## La2ZnO4 in C2/m, S substituting for O (site 4 of 4), 2.5% S
hybrid DFT (HSE06) results
calculated largest eigenvalue gap in the neighborhood of the Fermi level: 4.293 eV
calculated energy of the lowest unoccupied state relative to the highest occupied state: 4.293 eV

## In2GaAlAs4 in P3m1, Mg substituting for In (site 1 of 2), 1 in 8
DFT (r2SCAN) results
a: 4.127 Å
c: 13.78 Å
average distance from the dopant site to its 4 nearest neighbors: 2.558 Å
change in average atomic volume: -0.766 %

## tetragonal Sc$_4$Se$_3$Si in No. 139
HSEsol results
calculated electronic band gap: 0.00 eV

## trigonal Ge$_2$K$_2$O$_7$PbSr in No. 143
DFT (PBEsol) results
remark: doubtful
effective mass of electrons: 3.63 m_0

## tetragonal AlGa$_2$Ru$_{12}$ in No. 87
DFT (PBEsol) results
calculated electronic band gap: 0.00 eV

## CoRu$_2$Sc$_3$, thin (110)-oriented layer, about 9 Å thick ({110} on the underlying cubic axes)
DFT (r2SCAN) results
DOS within ~0.2 eV of E$_F$: 0.915 states/eV per atom

## hexagonal AlMgZr in No. 189, zinc atom occupying an aluminum lattice site (Zn$_{Al}$) (next to 2 Al, 3 Mg and 6 Zr), 1 in 9
DFT (LDA) results
DOS within ~0.4 eV of E$_F$: 0.605 states/eV per atom

## MgLa3AlS7 in P63, Cl substituting for S (site 3 of 3), 1 in 14
hybrid DFT (HSE06) results
remark: doubtful
net spin magnetisation per cell: 0.250 Bohr magnetons
maximum atom-resolved spin moment: 0.042 Bohr magnetons

## orthorhombic NbPt$_2$ in No. 71, (110) surface, 11.4 Å film
DFT (r2SCAN) results
work function Φ: 4.90 eV

## trigonal Br$_6$Li$_2$Re in No. 162
hybrid DFT (HSE06) results
remark: not the ground state; doubtful: it includes the strain energy of another functional's geometry
enthalpy of formation: -1.06 eV atom⁻¹

## CsPbI3 in Cmcm, (110) surface, 9.0 Å film
TPSS results
remark: doubtful: it includes the strain energy of another functional's geometry
surface energy: 0.09 J/m^2

## BaHfAs2O8 in P-3
DFT (PBEsol) results
calculated largest eigenvalue gap in the neighborhood of the Fermi level: 3.917 eV
calculated energy of the lowest unoccupied state relative to the highest occupied state: 3.917 eV

## tetragonal CuIr in No. 129, (101) surface, 10.1 Å film
hybrid DFT (HSE06) results
calculated electronic band gap: 0.00 eV

## tetragonal CsKSe in No. 129
hybrid DFT (HSE06) results
V/N: 40.5 Å^3/atom

## tetragonal Ir$_{11}$Nb$_4$Ta in No. 123, middle pair
DFT (r2SCAN) results
a: 7.883 Å
c: 7.772 Å
minimum distance between the two tantalum atoms: 3.886 Å

## HgGa4P4Se in R3m, (11-20) surface, 5.8 Å film
DFT (r2SCAN) results
calculated direct band gap: 1.010 eV

## two-layer pseudowollastonite (CaO$_3$Si), zirconium atom occupying a calcium lattice site (Zr$_{Ca}$) (site 2 of 2), 1 in 6
DFT (PBEsol) results
remark: doubtful: two programs disagree under PBEsol
maximum atom-resolved spin moment: 0.821 Bohr magnetons

## Ag4Cu4Ti2SeS7 in Cm, middle pair
DFT (r2SCAN) results
energy of the pair relative to the two isolated defects: -0.020 eV

## trigonal CZn in No. 164, neutral carbon-site vacancy (V$_{C}$), 36-atom cell
r²SCAN+rVV10 results
remark: doubtful
DOS within ~0.4 eV of E$_F$: 0.196 states/eV per atom

## rhombohedral NdRbS$_2$ in No. 166, (11$\bar{2}$0) surface, 4.1 Å film
PBEsol+SOC results
electron affinity: 3.66 eV

## tetragonal NbPdZn$_2$ in No. 123, (110) surface, 6.1 Å film
DFT (PBEsol) results
surface energy: 1.90 J/m^2

## trigonal Co$_3$GaMn$_2$ in No. 164, neutral manganese on the cobalt site (Mn$_{Co}$) (next to 3 Ga and 5 Mn), 36-atom cell, from the pure elements
DFT (PBEsol) results
remark: doubtful
E$_f$: 0.09 eV

## monoclinic Ca$_2$O$_8$Zr$_3$ in No. 12
DFT (LDA) results
effective mass of electrons: 1.05 m_0

## Cs2TeI4 in I4/mmm
hybrid DFT (HSE06) results
V/N: 55.6 Å^3/atom

## rhombohedral As$_2$Ga$_2$In$_5$Sb$_5$ in No. 160, neutral indium-site vacancy (V$_{In}$) (site 4 of 5), 42-atom cell
optB86b-vdW results
DOS within ~0.4 eV of E$_F$: 0.220 states/eV per atom

## AuAg3In8 in Pm-3m, (111) surface, 7.6 Å film
DFT (r2SCAN) results
work function Φ: 4.01 eV

## monoclinic CN$_4$Nb$_2$Zr$_3$ in No. 8, tungsten atom occupying a niobium lattice site (W$_{Nb}$) (next to 3 C and 3 N), 1 in 6
DFT (PBEsol) results
remark: doubtful: the cell isn't fully relaxed
substitution energy: 1.73 eV

## tetragonal La$_4$Mg$_3$Y in No. 123, strontium atom occupying an yttrium lattice site (Sr$_{Y}$), 1 in 4
PET-MAD-S 1.6 (machine-learned potential) results
remark: doubtful: it relaxed to a cell whose proportions differ from the given one's by over 8%
substitution energy: 0.37 eV

## La2Pt3InSi4 in P-4m2, neutral La vacancy, 30-atom cell
DFT (r2SCAN) results
average outward displacement of the defect's nearest neighbors: -0.026 Å
largest host-atom relaxation distance: 0.140 Å

## CaGa4 in I4/mmm, Na substituting for Ca, 1 in 9
DFT (r2SCAN) results
remark: doubtful
DOS within ~0.4 eV of E$_F$: 0.229 states/eV per atom

## HfZr12Al3 in P4/mmm, neutral Al vacancy (site 2 of 2), 32-atom cell, from the pure elements
DFT (r2SCAN) results
E$_f$: 3.68 eV

## In3Ga2P2As3 in Cm, neutral In-on-Ga antisite (next to 3 As and 1 P), 30-atom cell, from the pure elements
DFT (r2SCAN) results
E$_f$: 0.20 eV